- Mn3Ni12Cu in P4/mmm: DFT-r2SCAN B0 195 GPa